First-principles data

| formula | system | method | remark | initial-state indium 1s core-electron binding energy minus its mean value in the film without defects [eV] | In 1s binding energy shift without final-state effects, relative to the same atom in the absence of the defect [eV] |
|---|---|---|---|---|---|
| amorphous In<sub>2</sub>O<sub>3</sub> (a-In<sub>2</sub>O<sub>3</sub>) | In atom (bonded to 6 O; 2.65 Å from the defect) at an O vacancy (charge +2; the missing O was bonded to 4 In; nearest metals In at 2.2 Å, In at 2.6 Å, In at 2.7 Å, In at 2.8 Å and In at 3.6 Å) | r²SCAN | not checked against measurements; a learned potential made the glass; includes a lasting rearrangement of the glass; without the cell's charged background, about 0.2 eV higher per unit of positive charge; with the core hole its sign may differ | 0.19 | 0.40 |
| amorphous In-Ga oxide (In:Ga = 2:1) | In atom (with a share of the trapped electrons; neighbours O at 2.10, 2.18, 2.26, 2.26 and 2.33 Å; nearest metal In at 3.13 Å; 1.9 Å from the defect) at an O vacancy (charge 0; the missing O was bonded to 4 In; nearest metals In at 1.8 Å, In at 1.9 Å, In at 2.4 Å, In at 2.5 Å and Ga at 3.5 Å) | r²SCAN | not checked against measurements; a learned potential made the glass; with the core hole its sign may differ | 0.03 | 0.38 |
| a-InGaO (In:Ga = 1:2) | In atom (neighbours O at 2.06, 2.09, 2.09, 2.18, 2.40 and 2.53 Å; nearest metal Ga at 2.95 Å; 2.69 Å from the defect) at interstitial H (charge +1; as a hydroxyl; nearest metals Ga at 2.5 Å, In at 2.6 Å, Ga at 2.6 Å, In at 2.7 Å and In at 2.9 Å) | r²SCAN | not checked against measurements; a learned potential made the glass; without the cell's charged background, about 0.2 eV higher per unit of positive charge; with the core hole its sign may differ | 0.55 | 0.43 |
| a-InGaO (In:Ga = 3:1) | In atom (neighbours O at 2.08, 2.14, 2.19, 2.22, 2.22 and 2.23 Å; nearest metal In at 3.15 Å; 2.58 Å from the defect) at interstitial H (charge +1; as a hydroxyl; nearest metals In at 2.6 Å, In at 2.6 Å, In at 2.6 Å, In at 2.8 Å and In at 3.2 Å) | r²SCAN | not checked against measurements; a learned potential made the glass; includes a lasting rearrangement of the glass; without the cell's charged background, about 0.2 eV higher per unit of positive charge; with the core hole its sign may differ | -0.26 | -0.44 |
| amorphous In-Ga-Zn oxide (In:Ga:Zn = 10:1:1) | In atom (bonded to 6 O; 2.99 Å from the defect) at interstitial H (charge -1; as H on metal; nearest metals In at 1.9 Å, In at 2.0 Å, Zn at 2.5 Å, In at 3.0 Å and In at 3.6 Å) | r²SCAN | not checked against measurements; a learned potential made the glass; usually not the lowest form at this charge; without the cell's charged background, about 0.2 eV higher per unit of positive charge; with the core hole its sign may differ | -0.12 | -0.26 |
| amorphous In-Zn oxide (In:Zn = 2:1) | In atom (bonded to 6 O; 3.73 Å from the defect) at interstitial H (charge -1; as a hydroxyl; nearest metals Zn at 2.4 Å, In at 2.5 Å, Zn at 2.6 Å, In at 2.8 Å and In at 3.1 Å) | r²SCAN | not checked against measurements; a learned potential made the glass; metals trap two of the electrons, and in HSE06 such forms are almost never as stable as charge +1; includes a lasting rearrangement of the glass; without the cell's charged background, about 0.2 eV higher per unit of positive charge; with the core hole its sign may differ | -0.22 | 0.19 |